We ran OFR2 on HfNb2Ge (Cmcm) and found that its density of states within about 0.2 eV of the Fermi energy is 0.604 states/eV per atom.

We ran r2SCAN on rhombohedral potassium indium bismuth bromide K₂InBiBr₆ (R3) and found that its lattice parameter a is 8.067 Å and its unit-cell parameter c is 20.81 Å.